First-principles data

When La3Si2 in P4/mbm is calculated with r2SCAN, the La 5d contribution to N(EF) in states per eV per La atom is 1.01, the La 4f contribution to N(EF) in states per eV per La atom is 0.072 and the Si 3p contribution to N(EF) in states per eV per Si atom is 0.22.

We ran r2SCAN on YV2Fe5Co5 in Imm2 and found that its Y 4d contribution to N(EF) in states per eV per Y atom is 0.51, its V 3d contribution to N(EF) in states per eV per V atom is 1.21, its Fe 3d contribution to N(EF) in states per eV per Fe atom is 0.47 and its Co 3d contribution to N(EF) in states per eV per Co atom is 0.90.

When Mg7In2 in P-31m is calculated with r2SCAN, the In 5s contribution to N(EF) in states per eV per In atom is 0.089 and the In 5p contribution to N(EF) in states per eV per In atom is 0.40.

We ran r2SCAN on BaSrAl in I4mm and found that its Ba 5d contribution to N(EF) in states per eV per Ba atom is 0.64, its Sr 4d contribution to N(EF) in states per eV per Sr atom is 0.43 and its Al 3p contribution to N(EF) in states per eV per Al atom is 0.64.

We ran r2SCAN on MnCoPt3 in Cmcm and found that its Mn 3d contribution to N(EF) in states per eV per Mn atom is 0.28, its Co 3d contribution to N(EF) in states per eV per Co atom is 0.61 and its Pt 5d contribution to N(EF) in states per eV per Pt atom is 0.35.

When Zr2Rh in I4/mmm is calculated with r2SCAN, the Zr 4d contribution to N(EF) in states per eV per Zr atom is 0.62 and the Rh 4d contribution to N(EF) in states per eV per Rh atom is 0.59.

When SrTiIr2Al in I-4m2 is calculated with r2SCAN, the Sr 4d contribution to N(EF) in states per eV per Sr atom is 0.33, the Ti 3d contribution to N(EF) in states per eV per Ti atom is 0.81, the Ir 5d contribution to N(EF) in states per eV per Ir atom is 0.24 and the Al 3p contribution to N(EF) in states per eV per Al atom is 0.26.

We ran r2SCAN on Lu5Sn3O in I4/mcm and found that its Lu 5d contribution to N(EF) in states per eV per Lu atom is 0.58, its Lu 4f contribution to N(EF) in states per eV per Lu atom is 0.001, its Sn 5s contribution to N(EF) in states per eV per Sn atom is 0.008, its Sn 5p contribution to N(EF) in states per eV per Sn atom is 0.089 and its O 2p contribution to N(EF) in states per eV per O atom is 0.031.

When CuAu2ZnAl in P21/m is calculated with r2SCAN, the Cu 3d contribution to N(EF) in states per eV per Cu atom is 0.052, the Au 5d contribution to N(EF) in states per eV per Au atom is 0.052, the Zn 3d contribution to N(EF) in states per eV per Zn atom is 0.005 and the Al 3p contribution to N(EF) in states per eV per Al atom is 0.26.

When Sc4Ru2PtSn in R-3m is calculated with r2SCAN, the Sc 3d contribution to N(EF) in states per eV per Sc atom is 0.20, the Ru 4d contribution to N(EF) in states per eV per Ru atom is 0.65, the Pt 5d contribution to N(EF) in states per eV per Pt atom is 0.25, the Sn 5s contribution to N(EF) in states per eV per Sn atom is 0.10 and the Sn 5p contribution to N(EF) in states per eV per Sn atom is 0.18.

We ran r2SCAN on Ni6GaSn in P4/mmm and found that its Ni 3d contribution to N(EF) in states per eV per Ni atom is 0.45, its Ga 4s contribution to N(EF) in states per eV per Ga atom is 0.069, its Ga 4p contribution to N(EF) in states per eV per Ga atom is 0.13, its Sn 5s contribution to N(EF) in states per eV per Sn atom is 0.11 and its Sn 5p contribution to N(EF) in states per eV per Sn atom is 0.15.

We ran r2SCAN on Cu5AuGe in Cmmm and found that its Cu 3d contribution to N(EF) in states per eV per Cu atom is 0.14, its Au 5d contribution to N(EF) in states per eV per Au atom is 0.098, its Ge 4s contribution to N(EF) in states per eV per Ge atom is 0.050 and its Ge 4p contribution to N(EF) in states per eV per Ge atom is 0.79.

When Mg8Pd2In in C2/m is calculated with r2SCAN, the Pd 4d contribution to N(EF) in states per eV per Pd atom is 0.085, the In 5s contribution to N(EF) in states per eV per In atom is 0.044 and the In 5p contribution to N(EF) in states per eV per In atom is 0.50.

We ran r2SCAN on La2Ni6B in R-3m and found that its La 5d contribution to N(EF) in states per eV per La atom is 0.16, its La 4f contribution to N(EF) in states per eV per La atom is 0.032, its Ni 3d contribution to N(EF) in states per eV per Ni atom is 0.25 and its B 2p contribution to N(EF) in states per eV per B atom is 0.42.

When Ti3PdC in Imma is calculated with r2SCAN, the Ti 3d contribution to N(EF) in states per eV per Ti atom is 0.57, the Pd 4d contribution to N(EF) in states per eV per Pd atom is 0.13 and the C 2p contribution to N(EF) in states per eV per C atom is 0.045.

We ran r2SCAN on Ru2HfGa in P4/mmm and found that its Ru 4d contribution to N(EF) in states per eV per Ru atom is 0.56, its Hf 5d contribution to N(EF) in states per eV per Hf atom is 0.28, its Ga 4s contribution to N(EF) in states per eV per Ga atom is 0.011 and its Ga 4p contribution to N(EF) in states per eV per Ga atom is 0.20.